{"formula": "Sc4SnC2Bi", "sg": "P-6m2", "xc": "DFT (r2SCAN)", "interband part of Im ε(ω) at a photon energy of 3 eV": 10, "interband part of Im ε(ω) at a photon energy of 5 eV": 8.8}
{"formula": "NdPt2Ge2", "sg": "P4/nmm", "xc": "DFT (r2SCAN)", "interband part of Im ε(ω) at a photon energy of 3 eV": 11, "interband part of Im ε(ω) at a photon energy of 5 eV": 8.2}